Compound & Theory & Remark & Result \\
\hline
one Ta atom on free-standing pristine monolayer GaSe & HSE06+rVV10 on r2SCAN+rVV10 geometries & the same calculation in r2SCAN+rVV10 missed its lab check; the highest hop lies on one face, not in the crossing & saddle-point energy for passing through, measured from the free-atom limit -1.21 eV \\
Nb (single atom) / free-standing pristine 1L 1H-MoS₂ & r2SCAN+rVV10 & this method missed its lab check & saddle-point energy for passing through, measured from the free-atom limit -0.47 eV; energy of the penetration transition state referenced to bulk Nb 6.29 eV \\
one Ru atom on substrate-free monolayer 1H-WSe₂ with one vacant W site & rev-vdW-DF2 on r2SCAN+rVV10 geometries & the same calculation in r2SCAN+rVV10 missed its lab check; the saddle is unconfirmed & saddle-point energy for passing through, measured from the free-atom limit -4.78 eV; ΔE_TS for passing through the sheet (ref. adatom on pristine sheet) -2.27 eV \\
Al single atom on defective free-standing 1H-MoS₂ monolayer with a four-atom vacancy (1 Mo + 3 neighbouring S) cut from the upper side & r2SCAN+rVV10 & this method missed its lab check; the top is a crossing of two electronic states & saddle-point energy for passing through, measured from the free-atom limit -4.25 eV; energy of the penetration transition state referenced to bulk Al -0.51 eV; ΔE_TS for passing through the sheet (ref. adatom on pristine sheet) -2.67 eV \\